DFT results

Be4TeO7 (F-43m) (at p = 3 GPa) was studied in DFT (PBEsol), where its lowest zone-centre optic mode frequency (negative when imaginary) equals 154.9 cm-1, its average high-frequency dielectric constant equals 3.360, its static refractive index n(0) averaged over directions equals 1.833 and its optical anisotropy Δn (ne − no) equals 0.000. Within PET-OMat-S (machine-learned potential), Y2FeAlO6 (Fm-3m) (remark: without LO-TO splitting) is found to have a top zone-centre optical mode of 905 cm-1. An atomically thin sheet of SnZnSSe (-1% in-plane uniaxial strain perpendicular to the shortest lattice vector) was studied in hybrid DFT (HSE06) (remark: doubtful), where its VBM depth below vacuum equals 5.15 eV. Within rev-vdW-DF2, As4SeS (Pc) (at p = 1 GPa) is found to have an electronic density of states near the Fermi level (within about 0.4 eV) of 0.371 states/eV per atom.